DFT results

compound, method, remark, energy barrier measured from the isolated adsorbed reactants [eV]
step in which adsorbed CH3CO and adsorbed O react to give adsorbed CH2CO and adsorbed OH on Ir(211), RPBE//rev-vdW-DF2, "the barrier may be too low, as DFT didn't follow the whole path", 1.96